Simulation summary

formula; symmetry; functional; computed lowest direct bandgap [eV]
CaZnGe2O6; R-3; DSH; 7.259
C5N4; R3c; rev-vdW-DF2; 5.646